Relaxed structures from a DFT study of interstitial Cr in Al7BN8 (Cm)

They can include metastable forms and reference structures, such as a clean host or a free molecule. Learned potentials proposed many of the starting structures, and made any amorphous part.

A periodic cell (Al105B15CrN120, charge +1, atomic moments summing to 2.5 μB), relaxed in r2SCAN:
241
Lattice="9.7746 -9.1373 5.2844 -9.7746 -9.1373 -5.2844 4.8652 -9.1373 -10.5552" pbc="T T T"
Al 0.067 -22.85 -13.137
Al 0.075 -19.783 -13.131
N -1.841 -19.665 -13.07
N -1.841 -16.884 -13.07
Al -4.83 -16.761 -13.131
Al 0.074 -16.767 -13.131
Al 0.067 -13.7 -13.137
N 0.81 -21.324 -12.293
B -2.427 -18.274 -12.272
N 0.673 -18.275 -12.25
N -4.228 -15.262 -12.262
Al -2.391 -15.252 -12.25
N 0.81 -15.226 -12.293
N 2.989 -21.402 -10.792
N 2.989 -15.147 -10.793
N -1.89 -18.274 -10.665
N -1.905 -12.202 -10.663
N 3.118 -24.39 -10.537
Al 0.109 -21.332 -10.533
Al 0.007 -18.275 -10.54
Al -4.896 -15.244 -10.548
N -1.757 -15.236 -10.523
Al 0.109 -15.217 -10.533
Al -0.011 -12.187 -10.545
N 3.118 -12.16 -10.537
Al 4.859 -9.138 -10.536
N 3.141 -18.275 -10.438
Al 2.493 -19.933 -9.786
Al 2.493 -16.617 -9.787
N 5.594 -19.842 -9.729
N 5.595 -16.708 -9.731
N 5.488 -25.918 -9.622
Al 2.499 -22.903 -9.643
N 5.479 -22.819 -9.619
N 0.632 -19.781 -9.614
N 0.633 -16.769 -9.614
N -4.266 -16.733 -9.631
Al -2.391 -16.729 -9.634
N -4.282 -13.74 -9.628
Al -2.4 -13.75 -9.629
N 0.619 -13.684 -9.628
N 5.479 -13.731 -9.619
Al 2.499 -13.646 -9.643
N 0.581 -10.676 -9.639
Al 2.468 -10.676 -9.64
N 5.488 -10.632 -9.622
N 3.285 -20.227 -8.125
N 3.287 -16.321 -8.126
Al 5.155 -20.014 -7.964
Al 5.158 -16.536 -7.965
Cr 3.371 -18.274 -7.94
Al -4.817 -13.697 -7.851
Al 0.072 -13.704 -7.852
Al -4.822 -10.675 -7.855
Al 0.049 -10.642 -7.859
N 3.024 -23.096 -7.783
Al 4.933 -22.914 -7.846
N 7.928 -22.735 -7.779
N 7.863 -19.911 -7.808
Al 0.071 -19.838 -7.837
Al 9.797 -19.805 -7.839
Al 0.071 -16.711 -7.837
Al 9.796 -16.746 -7.839
N -1.83 -16.634 -7.79
N 7.863 -16.644 -7.811
N -1.845 -13.834 -7.791
N 7.928 -13.814 -7.778
Al 4.933 -13.636 -7.846
N 3.024 -13.453 -7.783
N 3.027 -10.752 -7.8
Al 4.945 -10.651 -7.846
N -1.871 -10.531 -7.817
N 3.027 -7.522 -7.8
N -6.741 -10.807 -7.749
N 5.321 -18.275 -7.087
Al 2.522 -21.456 -7.001
N 5.759 -21.424 -6.967
B 7.348 -21.419 -6.954
N 0.68 -21.331 -6.981
N 10.401 -21.318 -6.985
Al 7.301 -18.276 -7.009
N 10.556 -18.275 -7.004
N -4.056 -15.231 -7.018
B -2.432 -15.227 -6.99
N 0.68 -15.219 -6.982
N 10.401 -15.233 -6.985
Al 2.523 -15.093 -7.002
N 5.759 -15.125 -6.967
B 7.346 -15.125 -6.951
B -7.317 -12.187 -6.97
N -4.228 -12.182 -6.994
Al -2.387 -12.179 -6.982
N 0.808 -12.164 -7.017
Al 7.384 -12.159 -6.966
B 2.457 -12.143 -7.016
N 5.547 -12.15 -6.978
N -4.08 -9.137 -7.022
B -2.448 -9.137 -7.009
N 0.64 -9.137 -6.995
Al 2.481 -9.137 -6.971
N 5.719 -9.137 -6.999
N 0.732 -18.274 -6.846
B 2.157 -18.274 -6.43
N 12.731 -18.275 -5.392
N -1.915 -15.231 -5.401
N 7.869 -15.209 -5.38
N -6.791 -12.184 -5.381
N 2.981 -12.165 -5.39
N -1.912 -9.137 -5.414
N 2.981 -6.109 -5.39
N 3.117 -21.316 -5.253
Al 4.809 -18.274 -5.26
N 7.949 -18.274 -5.287
Al 9.85 -18.275 -5.259
Al -0.019 -15.216 -5.273
N 3.117 -15.232 -5.254
Al 9.764 -15.225 -5.261
Al -4.889 -12.178 -5.274
N -1.747 -12.177 -5.259
Al 0.13 -12.174 -5.261
Al 4.879 -12.168 -5.264
Al -4.756 -9.137 -5.254
Al -0.012 -9.137 -5.28
N 3.137 -9.137 -5.252
Al 0.13 -6.1 -5.261
Al 4.996 -21.338 -5.241
Al 4.996 -15.21 -5.24
N 8.017 -12.176 -5.239
N -6.633 -9.137 -5.247
Al 5.012 -9.137 -5.25
Al 0 -18.275 -5.106
N 2.863 -18.274 -5.128
N 5.464 -19.768 -4.373
Al 7.355 -19.772 -4.373
N 5.464 -16.781 -4.373
Al 7.356 -16.776 -4.374
N 10.356 -16.736 -4.354
Al 12.243 -16.736 -4.355
N -4.267 -13.673 -4.359
Al -2.391 -13.67 -4.382
N 0.617 -13.727 -4.365
Al 2.497 -13.714 -4.363
N -4.264 -10.682 -4.356
Al -2.384 -10.685 -4.369
Al 7.384 -10.682 -4.35
Al -7.27 -10.625 -4.354
N 0.614 -10.63 -4.364
Al 2.494 -10.622 -4.362
Al 2.494 -7.652 -4.362
Al -7.27 -7.649 -4.354
N -4.264 -7.592 -4.356
Al -2.384 -7.589 -4.369
N 0.614 -7.644 -4.364
Al 2.497 -4.56 -4.363
N 0.617 -4.547 -4.365
N 0.561 -19.846 -4.31
Al -2.428 -16.765 -4.341
N 0.561 -16.703 -4.311
N 5.493 -13.671 -4.343
Al 7.374 -13.661 -4.344
N 10.393 -13.728 -4.344
N 5.509 -10.678 -4.346
Al 2.433 -19.912 -4.246
Al 2.433 -16.636 -4.247
Al 9.824 -16.77 -2.574
Al 4.953 -16.736 -2.57
Al 0.073 -13.704 -2.591
Al 4.958 -13.714 -2.567
Al 9.846 -13.708 -2.567
N -1.847 -13.606 -2.555
Al 0.087 -10.674 -2.59
Al 4.963 -10.647 -2.575
Al 0.087 -7.601 -2.59
Al 4.963 -7.627 -2.575
N -1.847 -4.669 -2.555
Al 0.073 -4.57 -2.591
N -1.869 -16.882 -2.507
N 7.904 -16.88 -2.533
Al 0.038 -16.753 -2.531
N 3.034 -16.604 -2.465
N 3.044 -13.836 -2.519
N 7.929 -13.577 -2.507
N -1.83 -10.781 -2.521
N 7.944 -10.777 -2.506
N 3.049 -10.536 -2.522
N 3.049 -7.738 -2.522
N -1.831 -7.494 -2.521
N 3.044 -4.438 -2.518
N 0.836 -9.138 -1.756
N 0.65 -18.275 -1.702
Al 2.492 -18.274 -1.678
B 12.231 -15.269 -1.732
Al -2.396 -15.234 -1.704
N 0.821 -15.224 -1.717
B 2.457 -15.225 -1.686
N 5.546 -15.228 -1.71
Al 7.387 -15.232 -1.698
N 10.583 -15.248 -1.732
B -2.412 -12.23 -1.749
N 0.673 -12.195 -1.744
Al 2.51 -12.19 -1.711
N 5.719 -12.18 -1.733
B 7.343 -12.184 -1.706
Al -2.352 -9.137 -1.689
B 2.482 -9.138 -1.736
N 5.562 -9.137 -1.719
Al 7.393 -9.137 -1.687
N 0.673 -6.079 -1.744
Al 2.51 -6.085 -1.711
B -2.412 -6.045 -1.749
N 0.821 -3.051 -1.717
Al -2.396 -3.041 -1.704
N 3.034 -9.138 -0.157
N 2.984 -15.227 -0.097
N 7.86 -12.181 -0.117
Al 0.131 -15.235 0.035
Al 4.885 -15.234 0.011
N 8.027 -15.235 0.025
Al 0.025 -12.204 -0.033
N 3.163 -12.214 0.009
Al 5.028 -12.2 0.02
Al 9.756 -12.196 0.012
Al 0.203 -9.138 0.007
Al 4.917 -9.138 -0.004
Al 0.024 -6.072 -0.033
N 3.163 -6.061 0.009
Al 5.028 -6.075 0.02
Al 0.131 -3.04 0.035
N 7.945 -9.137 0.071
Al 2.504 -13.678 0.926
N 5.508 -13.739 0.925
Al 7.383 -13.742 0.902
Al 2.582 -10.692 0.857
N 5.471 -10.647 0.937
Al 7.347 -10.647 0.944
Al 2.583 -7.584 0.856
N 5.471 -7.628 0.936
Al 2.503 -4.598 0.926
Al 9.812 -10.659 2.754
N 7.905 -10.531 2.777
B 7.327 -9.137 3.577

A periodic cell (Al105B15CrN120, charge +3, atomic moments summing to 2.6 μB), relaxed in r2SCAN with forces of up to 0.12 eV/Å left:
241
Lattice="9.7746 -9.1373 5.2844 -9.7746 -9.1373 -5.2844 4.8652 -9.1373 -10.5552" pbc="T T T"
N -1.901 -20.072 -13.293
Al 0.007 -19.853 -13.164
Al -4.854 -16.673 -13.15
Al 0.081 -22.911 -13.14
Al 0.081 -16.75 -13.121
Al 0.078 -13.685 -13.141
N -1.853 -16.797 -12.997
N 0.783 -21.354 -12.306
N 0.588 -18.316 -12.304
N -4.241 -15.194 -12.273
N 0.812 -15.223 -12.288
Al -2.407 -15.104 -12.232
B -2.49 -17.732 -11.982
N 2.949 -21.329 -10.686
N -1.902 -18.16 -10.653
N 2.984 -15.265 -10.743
N -1.925 -12.179 -10.682
Al 4.855 -21.324 -10.556
Al 0.009 -18.25 -10.56
N 3.108 -18.287 -10.556
Al -4.91 -15.209 -10.558
Al -0.046 -12.19 -10.559
N 3.13 -24.376 -10.533
Al 0.125 -21.328 -10.541
N -1.761 -15.189 -10.514
Al 0.111 -15.216 -10.532
Al 4.858 -9.149 -10.531
N 3.203 -12.163 -10.427
Al 2.478 -22.882 -9.651
N 0.576 -19.764 -9.657
Al 2.471 -19.774 -9.655
Al 2.495 -16.803 -9.656
Al 2.475 -13.792 -9.719
N 5.549 -13.679 -9.651
Al 2.341 -10.62 -9.691
N 5.495 -25.937 -9.616
N 5.481 -22.822 -9.636
N 5.481 -19.826 -9.641
N 0.617 -16.757 -9.643
N -4.281 -16.698 -9.619
N 5.484 -16.717 -9.63
Al -2.404 -16.632 -9.558
N -4.278 -13.723 -9.648
Al -2.409 -13.704 -9.626
N 0.628 -13.666 -9.62
N 0.521 -10.677 -9.643
N 5.499 -10.692 -9.578
Cr 4.114 -12.065 -8.545
N 3.31 -13.851 -8.027
Al 4.93 -22.836 -7.864
Al 0.057 -19.801 -7.871
Al 4.933 -19.815 -7.867
Al 9.843 -19.825 -7.852
Al 4.932 -16.857 -7.859
Al 0.091 -16.724 -7.856
Al -4.814 -13.704 -7.88
Al -4.813 -10.67 -7.876
Al 0.002 -10.601 -7.859
N 3.018 -22.973 -7.807
N 7.934 -22.684 -7.807
N 7.926 -19.944 -7.8
N 3.018 -19.688 -7.817
N 3.03 -16.927 -7.81
N 7.946 -16.702 -7.794
N -1.83 -16.605 -7.766
Al 5.213 -14.002 -7.849
N 7.906 -14.003 -7.809
N -1.834 -13.812 -7.791
Al 0.071 -13.703 -7.842
N -6.728 -10.79 -7.835
N 2.835 -10.823 -7.767
N -1.882 -10.524 -7.797
Al 6.041 -10.519 -7.786
N 3.032 -7.485 -7.81
B -7.27 -12.219 -7.116
N 5.524 -12.218 -7.07
N 0.639 -21.316 -7.017
Al 2.477 -21.322 -6.997
N 5.703 -21.326 -7.022
B 7.331 -21.306 -7.009
N 10.454 -21.325 -6.958
N 0.812 -18.27 -7.031
B 2.443 -18.289 -7.014
N 5.536 -18.331 -6.991
Al 7.371 -18.322 -6.98
N 10.596 -18.297 -7.003
B 7.395 -15.386 -6.967
Al 2.547 -15.262 -7.019
N 10.429 -15.268 -6.982
N -4.057 -15.226 -7.021
B -2.426 -15.223 -6.978
N 0.699 -15.2 -7
Al 7.46 -12.428 -6.979
N -4.228 -12.19 -7.027
Al -2.397 -12.176 -6.983
N -4.084 -9.135 -7.018
B -2.459 -9.128 -6.996
N 0.644 -9.122 -6.987
Al 2.484 -9.081 -6.974
N 5.78 -15.418 -6.939
N 0.752 -12.129 -6.948
N 5.816 -8.946 -6.906
B 2.204 -11.816 -6.754
N -6.774 -12.253 -5.533
N 2.973 -18.271 -5.417
N 12.742 -18.279 -5.378
N 7.879 -15.259 -5.381
N -1.903 -15.226 -5.397
N 2.91 -12.111 -5.416
N -1.94 -9.136 -5.397
N 2.969 -6.092 -5.419
N 3.128 -21.321 -5.278
Al 5.003 -21.318 -5.269
Al 0.126 -18.271 -5.277
Al 4.871 -18.288 -5.279
N 7.988 -18.275 -5.252
Al 9.844 -18.256 -5.271
Al 0 -15.229 -5.282
N 3.133 -15.211 -5.276
Al 9.77 -15.243 -5.265
Al -4.856 -12.213 -5.32
Al 4.835 -12.163 -5.315
N 8.001 -12.188 -5.267
N -6.641 -9.136 -5.265
Al -4.752 -9.13 -5.266
Al -0.041 -9.124 -5.272
N 3.118 -9.122 -5.256
Al 0.105 -6.094 -5.278
Al 5.001 -15.26 -5.223
N -1.805 -12.183 -5.242
Al 0.044 -12.178 -5.187
Al 4.973 -9.103 -5.202
Al -7.135 -10.734 -4.555
N 0.614 -19.818 -4.39
Al 2.494 -19.826 -4.397
N 5.488 -19.779 -4.362
Al 7.359 -19.765 -4.365
Al -2.38 -16.794 -4.371
N 0.61 -16.729 -4.362
Al 2.49 -16.718 -4.383
Al 12.247 -16.712 -4.364
N -4.299 -13.702 -4.367
Al -2.407 -13.69 -4.359
N 0.589 -13.728 -4.351
Al 2.457 -13.739 -4.374
N 5.47 -13.661 -4.399
Al 7.366 -13.689 -4.357
N 10.371 -13.737 -4.36
N -4.314 -10.699 -4.383
Al -2.428 -10.688 -4.362
N 5.488 -10.681 -4.398
Al 7.37 -10.68 -4.378
Al -7.27 -7.641 -4.362
N -4.307 -7.583 -4.354
Al -2.414 -7.576 -4.375
N 0.596 -7.632 -4.362
Al 2.472 -7.623 -4.367
N 0.603 -4.547 -4.399
Al 2.483 -4.538 -4.406
N 5.48 -16.796 -4.337
Al 7.359 -16.798 -4.346
N 10.375 -16.742 -4.347
N 0.576 -10.619 -4.342
Al 2.449 -10.57 -4.311
Al 0.078 -16.778 -2.578
Al 9.822 -16.752 -2.574
Al 4.942 -16.74 -2.57
Al 0.062 -13.705 -2.567
Al 4.941 -13.711 -2.595
Al 9.83 -13.692 -2.584
Al 0.043 -10.67 -2.56
Al 4.958 -10.65 -2.588
Al 0.057 -7.61 -2.584
Al 4.945 -7.621 -2.562
Al 0.071 -4.606 -2.639
N 3.046 -4.463 -2.575
N -1.839 -16.901 -2.519
N 7.909 -16.879 -2.509
N 3.026 -16.625 -2.529
N 3.026 -13.827 -2.539
N -1.858 -13.597 -2.522
N 7.909 -13.582 -2.529
N -1.875 -10.802 -2.526
N 7.912 -10.775 -2.545
N 3.038 -10.533 -2.517
N 3.033 -7.746 -2.531
N -1.869 -7.503 -2.538
N -1.836 -4.687 -2.517
N 0.859 -3.054 -1.861
N 5.7 -12.182 -1.753
N 0.66 -18.3 -1.692
Al 2.503 -18.272 -1.726
Al -2.372 -15.251 -1.703
N 0.818 -15.242 -1.735
B 2.443 -15.236 -1.727
N 5.528 -15.22 -1.723
Al 7.369 -15.225 -1.703
N 10.583 -15.226 -1.743
B 12.208 -15.21 -1.717
B -2.44 -12.202 -1.723
N 0.647 -12.185 -1.718
Al 2.489 -12.185 -1.707
B 7.326 -12.184 -1.731
Al -2.414 -9.16 -1.721
N 0.817 -9.135 -1.736
B 2.451 -9.136 -1.713
N 5.545 -9.14 -1.724
Al 7.387 -9.136 -1.697
B -2.422 -6.115 -1.74
N 0.661 -6.087 -1.729
Al 2.502 -6.102 -1.73
Al -2.349 -3.046 -1.689
Al 0.316 -3.058 -0.152
N 2.975 -15.234 -0.115
N 7.859 -12.18 -0.136
N 2.984 -9.148 -0.126
Al 0.141 -15.236 0.023
Al 4.874 -15.217 -0.003
N 8.005 -15.227 0.023
N 3.138 -12.187 0.012
Al 5.014 -12.185 0.012
Al 9.758 -12.178 -0.02
Al 4.888 -9.153 -0.002
Al 0.127 -9.143 0.015
N 8.025 -9.146 0.025
Al 0.008 -6.1 -0.019
N 3.146 -6.131 -0.005
Al 5.026 -6.121 0.012
Al 2.497 -13.667 0.906
N 5.503 -13.727 0.921
Al 7.38 -13.727 0.904
Al 2.499 -10.702 0.908
N 5.505 -10.646 0.925
Al 7.383 -10.636 0.909
N 5.514 -7.656 0.917
Al 2.511 -7.61 0.913
Al 2.592 -4.631 0.871
Al 9.852 -10.634 2.654
Al 4.991 -7.64 2.695
N 7.944 -10.55 2.774
B 7.35 -9.143 3.552

A periodic cell (Al42B6CrN48, charge +1, atomic moments summing to 2.5 μB), relaxed in r2SCAN with forces of up to 0.82 eV/Å left:
97
Lattice="9.7657 0 0.0055 4.8829 -9.1373 0.0027 -0.0177 0 -10.5579" pbc="T T T"
N 12.8 -6.113 -10.461
Al 4.873 -3.075 -10.515
N 7.994 -3.067 -10.502
Al 9.878 -3.055 -10.486
N 3.09 0 -10.512
Al 4.99 -0.018 -10.501
Al 9.745 -0.01 -10.507
Al 4.892 -6.104 -10.43
Al 9.772 -6.108 -10.436
N 7.906 -6.145 -10.212
N 5.471 -7.657 -9.573
N 10.371 -7.637 -9.579
Al 12.233 -7.621 -9.581
Al 2.47 -4.603 -9.589
N 5.467 -4.563 -9.58
N 10.371 -4.582 -9.584
N 5.483 -1.569 -9.613
Al 7.364 -1.551 -9.603
Al 2.484 -1.529 -9.608
N 10.372 -1.507 -9.604
Al 7.347 -4.526 -9.518
Al 7.35 -7.74 -9.418
Al 9.842 -7.657 -7.801
Al 4.929 -7.622 -7.792
N 3.03 -4.718 -7.759
Al 4.942 -4.59 -7.801
Al 9.829 -4.559 -7.81
N 7.916 -1.649 -7.788
Al 4.947 -1.533 -7.831
Al 9.832 -1.541 -7.828
N 3.036 -1.428 -7.786
N 7.927 -7.808 -7.661
N 12.79 -7.502 -7.75
N 7.914 -4.42 -7.709
N 5.552 -6.106 -6.952
N 10.578 -6.105 -6.989
B 12.22 -6.111 -6.972
Al 2.5 -3.063 -6.962
N 5.7 -3.052 -6.981
B 7.347 -3.026 -6.975
N 10.43 -3.045 -6.969
N 0.815 -0.021 -6.98
N 5.545 -0.034 -6.959
Al 7.391 -6.112 -6.941
B 2.461 -0.046 -6.936
Al 7.379 -0.019 -6.95
N 12.769 -6.117 -5.38
N 7.869 -2.989 -5.433
N 2.97 -0.072 -5.399
Al 9.772 -3.044 -5.263
Al 4.869 -0.025 -5.254
Al 4.891 -6.117 -5.238
N 8.011 -6.101 -5.187
Al 9.9 -6.108 -5.235
N 3.149 -3.065 -5.242
Al 5.006 -3.042 -5.232
Al 0.128 -0.026 -5.232
N 8.026 -0.006 -5.232
Al 7.352 -4.518 -4.527
Al 7.371 -7.673 -4.389
N 10.395 -7.654 -4.365
Al 12.254 -7.655 -4.367
Al 2.531 -4.57 -4.398
N 10.438 -4.554 -4.396
N 5.49 -7.617 -4.315
N 5.5 -4.599 -4.309
Al 2.495 -1.599 -4.34
N 10.377 -1.568 -4.307
N 5.499 -1.509 -4.318
Al 7.376 -1.473 -4.343
N 8.182 -4.115 -2.81
N 8.031 -7.961 -2.685
Al 4.838 -7.687 -2.574
Al 9.888 -7.694 -2.593
Al 10.134 -4.498 -2.605
Al 4.956 -1.566 -2.552
N 12.717 -7.759 -2.497
Al 4.878 -4.581 -2.541
N 2.955 -4.493 -2.503
N 3.059 -1.804 -2.495
Al 9.824 -1.511 -2.543
N 7.919 -1.3 -2.485
B 7.822 -5.241 -2.206
B 12.209 -9.135 -1.695
N 5.391 -6.149 -1.669
N 10.328 -6.103 -1.684
B 2.474 -3.071 -1.676
N 5.555 -3.088 -1.689
N 10.626 -3.003 -1.666
Al 2.502 -0.249 -1.694
N 0.668 -0.003 -1.679
N 5.711 -0.043 -1.69
Al 12.241 -6.137 -1.644
Al 7.363 -2.84 -1.636
Cr 7.224 -6.797 -1.354
N 3.002 -3.073 -0.088
N 7.873 -0.01 -0.083

A periodic cell (Al42B6CrN48, charge +3, atomic moments summing to 2.6 μB), relaxed in r2SCAN:
97
Lattice="9.7657 0 0.0055 4.8829 -9.1373 0.0027 -0.0177 0 -10.5579" pbc="T T T"
N 7.993 -9.103 -10.551
Al 9.863 -9.098 -10.542
Al 9.71 -6.068 -10.536
N 12.852 -6.087 -10.548
N 8.054 -3.063 -10.439
Al 2.581 -4.49 -9.847
Al 7.189 -4.598 -9.699
N 5.359 -4.532 -9.677
N 10.397 -1.553 -9.654
Al 2.53 -1.467 -9.692
Al 7.328 -1.443 -9.727
N 5.444 -7.654 -9.622
Al 7.341 -7.64 -9.641
N 10.359 -7.556 -9.62
Al 12.229 -7.562 -9.635
N 10.354 -4.53 -9.594
N 5.466 -1.531 -9.637
Cr 8.986 -3.17 -8.572
N 2.955 -4.291 -8.029
N 8.16 -1.415 -8.03
Al 9.812 -7.666 -7.863
Al 4.827 -4.528 -7.893
Al 4.941 -1.491 -7.858
Al 10.066 -1.241 -7.85
N 7.924 -7.673 -7.796
Al 4.939 -7.531 -7.842
Al 10.889 -4.707 -7.801
N 7.689 -4.374 -7.787
N 3.013 -1.238 -7.819
N 12.795 -7.511 -7.722
N 10.38 -3.011 -7.084
B 7.382 -9.006 -6.966
Al 7.344 -6.077 -6.979
N 5.481 -6.007 -7.01
N 5.613 -3.05 -6.965
Al 2.537 -2.808 -6.991
Al 7.407 -0.083 -6.987
N 5.566 -0.023 -6.995
N 5.772 -8.963 -6.945
N 10.683 -6.267 -6.906
B 7.072 -3.376 -6.777
B 12.151 -6.596 -6.702
N 7.883 -9.114 -5.4
N 12.746 -6.193 -5.372
N 7.778 -3.114 -5.426
Al 4.884 -6.106 -5.266
N 7.973 -6.09 -5.258
Al 9.702 -3.07 -5.332
N 3.075 -3.044 -5.278
Al 4.89 -0.006 -5.267
N 8 -0.047 -5.251
Al 4.988 -9.111 -5.233
Al 9.83 -6.125 -5.217
Al 4.936 -3.044 -5.198
Al 7.368 -7.589 -4.352
Al 2.462 -4.556 -4.396
N 10.35 -4.554 -4.419
N 10.344 -1.566 -4.429
Al 2.468 -1.533 -4.387
N 5.481 -1.506 -4.353
Al 7.343 -1.527 -4.355
Al 12.234 -7.725 -4.299
N 5.492 -7.588 -4.339
N 10.361 -7.65 -4.325
N 5.451 -4.601 -4.349
Al 7.324 -4.642 -4.314
Al 4.95 -7.626 -2.571
Al 9.814 -7.591 -2.552
Al 4.943 -4.558 -2.569
Al 9.823 -4.593 -2.633
N 3.031 -4.443 -2.564
N 3.04 -1.629 -2.575
Al 4.963 -1.515 -2.58
Al 9.818 -1.491 -2.646
N 12.795 -7.75 -2.505
N 7.903 -7.468 -2.51
N 7.912 -4.696 -2.5
N 7.917 -1.419 -2.516
N 10.605 -3.037 -1.88
B 2.484 -3.001 -1.842
Al 7.375 -9.129 -1.722
N 10.58 -9.12 -1.726
B 12.206 -9.096 -1.716
N 5.692 -6.093 -1.733
B 7.316 -6.109 -1.724
N 10.402 -6.062 -1.695
Al 12.242 -6.092 -1.728
Al 7.4 -3.05 -1.69
N 5.564 -3.037 -1.721
N 0.652 -0.017 -1.729
N 2.969 -2.968 -0.265
N 12.735 -9.093 -0.164
Al 10.054 -3.031 -0.17
N 7.83 -6.086 -0.102
Al 4.972 -6.119 -0.004
Al 4.866 -3.002 -0.045
Al 9.744 -0.005 -0.019

A periodic cell (Al42B6CrN48, charge +4, net moment 2 μB), relaxed in HSE06:
97
Lattice="9.7657 0 0.0055 4.8829 -9.1373 0.0027 -0.0177 0 -10.5579" pbc="T T T"
Al 4.882 -9.092 -10.552
N 8.048 -9.103 -10.528
Al 9.916 -9.105 -10.532
Al 5.069 -6.07 -10.484
N 12.956 -6.022 -10.469
Al 4.881 -2.982 -10.545
N 8.025 -2.985 -10.537
Al 2.422 -4.475 -9.872
Al 7.603 -4.586 -9.837
N 10.293 -4.594 -9.668
Al 2.511 -1.451 -9.695
Al 7.376 -1.47 -9.71
N 10.42 -1.467 -9.664
Al 7.37 -7.659 -9.624
N 5.481 -7.614 -9.571
N 10.395 -7.577 -9.582
Al 12.263 -7.532 -9.607
N 5.505 -1.517 -9.612
N 5.552 -4.443 -9.39
B 6.24 -3.971 -8.132
N 2.69 -4.292 -8.017
Al 10.589 -4.668 -7.858
N 7.609 -4.486 -7.938
Al 4.863 -1.488 -7.888
N 8.072 -1.428 -7.892
Al 9.977 -1.39 -7.914
N 7.897 -7.716 -7.772
Al 9.796 -7.679 -7.836
Al 4.946 -7.632 -7.804
Al 4.371 -4.799 -7.764
N 2.959 -1.272 -7.795
N 12.781 -7.469 -7.692
N 5.495 -3.183 -7.159
B 7.347 -9.07 -6.964
N 5.42 -6.07 -6.971
N 10.129 -3.055 -6.956
N 5.533 -0.059 -6.979
N 5.734 -9.093 -6.947
Al 12.24 -9.129 -6.915
Al 7.285 -6.156 -6.949
N 10.633 -6.245 -6.893
Cr 8.066 -2.989 -6.94
Al 2.431 -2.814 -6.943
B 12.102 -6.543 -6.689
N 7.884 -9.118 -5.396
N 12.743 -6.164 -5.369
N 7.986 -6.061 -5.266
N 3.1 -3.054 -5.273
Al 4.999 -3.075 -5.257
Al 5.026 -9.131 -5.198
Al 4.887 -6.129 -5.205
Al 9.853 -6.12 -5.176
Al 4.887 -0.017 -5.249
N 8.022 -0.015 -5.215
Al 9.889 -3.052 -5.058
N 7.989 -3.033 -5.122
N 5.506 -1.541 -4.362
N 10.383 -7.667 -4.32
Al 12.258 -7.697 -4.257
N 5.519 -7.59 -4.311
Al 7.397 -7.586 -4.34
Al 2.516 -4.562 -4.332
N 5.489 -4.596 -4.345
Al 7.367 -4.645 -4.255
N 10.425 -4.603 -4.302
Al 2.547 -1.519 -4.329
N 10.447 -1.512 -4.301
Al 7.375 -1.442 -4.247
Al 4.985 -1.534 -2.554
N 12.843 -7.737 -2.464
Al 4.995 -7.606 -2.53
Al 9.861 -7.605 -2.544
N 7.943 -7.457 -2.514
N 7.955 -4.708 -2.463
Al 9.884 -4.591 -2.518
Al 4.97 -4.543 -2.544
N 3.069 -4.429 -2.513
N 3.078 -1.633 -2.519
Al 9.878 -1.473 -2.529
N 7.953 -1.347 -2.458
B 2.497 -2.988 -1.755
N 5.589 -9.106 -1.679
Al 7.423 -9.112 -1.695
N 10.628 -9.133 -1.718
B 12.253 -9.103 -1.683
N 5.741 -6.058 -1.681
B 7.374 -6.11 -1.722
N 10.486 -6.105 -1.68
Al 12.324 -6.087 -1.679
N 5.583 -3.049 -1.674
Al 7.417 -3.018 -1.711
N 10.625 -3.027 -1.731
N 7.889 -6.152 -0.153
N 3.021 -2.972 -0.204
N 12.769 -9.066 -0.099
Al 9.792 -6.143 -0.002
Al 9.913 -2.993 0.006
